According to DFT (PBEsol), Ni<sub>3</sub>Pd<sub>4</sub>Mo (I4/mmm) (at 6 GPa) has an atomic volume of 12.7 Å³/atom.